First-principles data

At the GGA-PBEsol level, F3 Li1 Sn1 (R3m) shows a formation enthalpy of -2.54 eV per atom.
According to PET-OMat-S (machine-learned potential), Al2 In1 P2 Sb1 (Cm) has a formation enthalpy of -0.34 eV per atom.
At the r²SCAN+rVV10+SOC level, Al4 As3 Ga2 N3 (P3m1) shows a formation enthalpy of -0.51 eV per atom.
According to optB86b-vdW, C8 Y1 (P6/mmm) has a formation enthalpy of -0.04 eV per atom.
According to r²SCAN+D3(BJ), MgAg2SiS4 (I-42m) has a formation enthalpy of -0.82 eV per atom.
At the GGA-PBEsol level, Cl6 Hg1 Na2 Sn1 (R3) shows a formation enthalpy of -1.24 eV per atom.
According to GGA-PBEsol, Au1 O2 Rb1 (C2/m) has a formation enthalpy of -0.82 eV per atom.
According to vdW-DF2, Al3 Si1 (Pm-3m) has a formation enthalpy of 0.22 eV per atom.